{"formula": "titanium nitride (TiN)", "sg": "Fm-3m", "case": "shear plane (111), shear direction [11-2], remaining stresses zero", "xc": "r²SCAN", "remark": "past the first instability in r2SCAN", "true shear stress at a shear strain of 38.5% [GPa]": 49.1, "true shear stress at a shear strain of 42% [GPa]": 50.0, "true shear stress at a shear strain of 45.5% [GPa]": 50.4, "true shear stress at a shear strain of 49% [GPa]": 50.1, "true shear stress at a shear strain of 52.5% [GPa]": 49.2}
{"formula": "CH2CH2OH adsorbed on Rh(111) precovered with 2.5 Me-amd per nm²", "case": "1.57 nm² cell, Me-amd: N,N'-dimethylacetamidinate", "xc": "RPBE//rev-vdW-DF2", "remark": "the same calculation in rev-vdW-DF2 missed its lab check on clean surfaces", "ΔE_form with CH4, H2O and H2 gases as the energy reference [eV]": 3.36}
{"formula": "the reaction MoO2Br2* → MoO2Br* + Br* on Si-terminated tetragonal MoSi2(112) precovered with 8.1 Cl per nm²", "case": "1.24 nm² cell", "xc": "r2SCAN+rVV10//rev-vdW-DF2", "remark": "the same calculation in rev-vdW-DF2 missed its lab check on clean surfaces' barriers; the surface itself rearranges; an adsorbed state may be short-lived; the layer has a lower arrangement that the search missed; the barrier may be far too high, as the path may not begin at the reactant's lowest pose; the saddle has no imaginary mode on a rigid slab; the layer rearranges into a higher form than its reference, and a lower one may exist; may include a further rebuilding of the surface", "transition-state energy relative to the adsorbed reactant [eV]": 1.86}
{"formula": "dimerized Si(100) slab (2×1 reconstruction, one terminal H per dimer atom)", "case": "band of the bend of CH bonded to two C (mixed with the C-O stretch of O bonded to C and Ir; the higher in wavenumber of 2 such; 2 modes per cell) at the reacting site after the step Si-H* + Ir(acac)3 → Si-Ir(acac)2* + Hacac, A_cell = 1.2 nm²", "xc": "r2SCAN+rVV10", "remark": "the product may have lower forms", "intensity-weighted ⟨ν̃_harm⟩ [cm⁻¹]": 1215, "harmonic wavenumber after deuteration (H → D) [cm⁻¹]": 955}
{"formula": "amorphous In-Ga-Zn oxide (In:Ga:Zn = 3:2:1)", "case": "In atom (neighbours O at 2.11, 2.14, 2.18, 2.20, 2.29 and 2.36 Å; nearest metal Ga at 2.96 Å), defect-free, quenched sample 5", "xc": "HSE06 ΔSCF on r2SCAN geometries", "remark": "not checked against measurements; a learned potential made the glass", "In 3d core-level shift (CLS) from the mean In binding energy in the pristine film [eV]": 0.07}
{"formula": "SiO2(101) (α-cristobalite, 4.9 Si–CH3 nm⁻²)", "case": "O atom (in O4Ru; bonded to Ru, and to Si of the surface) of reacted RuO4 (turned into CH3O4Ru (with CH3 from the slab, on Si)), adsorbed at an areal density of 0.61/nm²", "xc": "r2SCAN ΔSCF on r2SCAN+rVV10 geometries", "remark": "not checked against measurements; other products may be lower", "O 1s core-electron binding energy shift (ΔCEBE) relative to O bound to Ru in an isolated RuO4 molecule [eV]": -2.79, "initial-state contribution to the O 1s core-level shift relative to O bonded to Ru in gas-phase RuO4 [eV]": -2.26, "core-hole screening part of the O 1s CLS relative to O bonded to Ru in an isolated RuO4 molecule [eV]": -0.53}
{"formula": "reaction Mo(PhEt)2* → Mo(cyclo[C(CHCH3)CHCHCHCHCH])(PhEt)* + H* on Mo(321) precovered with 7.8 O per nm²", "case": "1.67 nm² cell, PhEt: ethylbenzene", "xc": "rev-vdW-DF2", "remark": "this method missed its lab check on clean surfaces' barriers", "energy of the activated complex relative to the reactant in the gas phase [eV]": -1.94}
{"formula": "vapor-phase oxidative addition (OA) step Ni(CO)3 + HF → NiHF(CO)3", "xc": "r2SCAN-D4//ωB97X-D3(BJ)", "remark": "the same calculation in ωB97M-V missed its lab check on activation energies", "enthalpy barrier at 298 K with respect to the free reactants on the singlet potential energy surface [kJ mol⁻¹]": 133.5}